Calculated properties

monoclinic K₃RbLi₂Bi₂ (Pm) by DFT (PBEsol) (remark: doubtful) -> hole mass (harmonic mean over directions) 1.708 m_e
rhombohedral Sc₂Se₃ (R3̄c) by r2SCAN meta-GGA -> hole mass (harmonic mean over directions) 0.337 m_e